First-principles data

## Ca₃Y₃As₂PS₃ in No. 8
r2SCAN+D3(BJ) results
ΔHf: -2.14 eV atom⁻¹

## PdSiSe₃ in No. 12, +2% axial strain along [100] at fixed cross-section
r2SCAN+rVV10 results
nearest-neighbor distance averaged over all atoms: 2.324 angstrom
min. Si–1NN distance: 2.288 angstrom
longest Si–neighbour distance in the first coordination sphere: 2.306 angstrom